- MnTiO3 (R3c), +3% biaxial strain in the (0001) plane, other dimensions held: mBJ net moment 0.00 μB/atom
- CoCu (P63/mmc), +1% biaxial strain in the (0001) plane: DFT-PBEsol net moment 0.77 μB/atom
- CoI<sub>2</sub> (cobalt diiodide) (C2/m, monoclinic): r2SCAN+rVV10 (remark: doubtful: the cell's symmetry or starting geometry may have kept it from a lower structure) net moment 0.00 μB/atom
- Fe3CoPd4Ni4 (Pmm2), +1.6% biaxial strain in the (001) plane: DFT-PBE net moment 1.20 μB/atom
- Gd<sub>2</sub>Fe<sub>17</sub>C (C2/m, monoclinic): PBE+U net moment 1.17 μB/atom
- CsCl-type FeCo: SCAN net moment 2.37 μB/atom; vs experiment: saturation moment per atom = 2.4 μB (nearly complete atomic order)
- Ti4Cr2CN (P-3m1): DFT-PBEsol net moment 0.50 μB/atom
- CuCoPtNi (Pmmm, orthorhombic), under biaxial strain of +0.75% in the (100) plane: DFT-PBE net moment 0.68 μB/atom
- FeCo<sub>2</sub>Sn<sub>3</sub> (Cmmm, orthorhombic), uniaxial ε_[100] = +1%, ε<sub>⊥</sub> = 0: DFT-PBEsol net moment 0.27 μB/atom
- Fe<sub>3</sub>Si (triiron silicide) (Pm-3m, cubic), fixed Fe<sub>3</sub>Ge cell: DFT-PBE net moment 1.59 μB/atom; vs experiment: unstrained Fe3Si (D0_3, Fm-3m): saturation moment per atom = 1.27 μB (6.5 K, bulk, prepared at 800 C)
- Fe<sub>2</sub>PtNi (P3m1, trigonal), fixed Ru<sub>2</sub>PtNi cell: DFT (LDA) net moment 1.59 μB/atom
- Co<sub>3</sub>Au (Pm-3m, cubic), +4.5% [111] uniaxial strain: vdW-DF-C09 net moment 1.27 μB/atom
- Fe<sub>5</sub>Co<sub>4</sub>Pd (P4/mmm, tetragonal), under biaxial strain of +0.5% in the (001) plane: DFT-PBEsol net moment 2.11 μB/atom
- schafarzikite-type NiSb<sub>2</sub>O<sub>4</sub>: r2SCANh (remark: not the ground state) net moment 0.29 μB/atom
- NbFe6Ge6 (P6/mmm): DFT-PBE net moment 0.91 μB/atom
- MnNiP (P-62m, hexagonal), under biaxial strain of -3.6% in the (0001) plane: DFT-PBE net moment 0.61 μB/atom
- FeCoB<sub>2</sub> (I-4m2, tetragonal): DFT-PBE net moment 0.41 μB/atom
- beta-manganese dioxide (P4<sub>2</sub>/mnm, tetragonal), under biaxial strain of +1.2% in the (001) plane: hybrid DFT (HSE06) net moment 0.00 μB/atom
- VNbO<sub>4</sub> (I-4m2, tetragonal), ferromagnetically ordered: hybrid DFT (HSE06) net moment 0.33 μB/atom
- MnAs (P63/mmc), started as P63/mmc: DFT-PBE net moment 1.24 μB/atom; vs experiment: saturation moment per atom = 1.7 μB (NiAs type, 0 K)
- PtCuCo (F-43m, cubic): DFT-PBEsol net moment 0.77 μB/atom
- BiFeO3 (R3c): DFT (LDA) (remark: not the ground state) net moment 0.68 μB/atom; vs experiment: BiFeO3 (perovskite): saturation moment per atom = 0.01 μB (in a saturating field, 5 K, weak ferromagnetism of canted antiferromagnet, epitaxial film, SQUID magnetometry)
- MnSnBi (Fmmm, orthorhombic): DFT (LDA) net moment 0.99 μB/atom
- GdRuNiSi<sub>2</sub> (I-4m2, tetragonal), +1.5% [001] uniaxial strain: DFT (r2SCAN) net moment 1.45 μB/atom